Simulation summary

We ran r2SCAN+rVV10 on tetragonal LaMgBi2 (space group P4/mmm) and found that its ε_2^inter(3 eV) is 13 and its ε_2^inter(5 eV) is 7.8.